Computed values

[r2SCAN meta-GGA] Co₃O₅(OH) (Pmn2₁): shear modulus = 155 GPa, Young's modulus = 384 GPa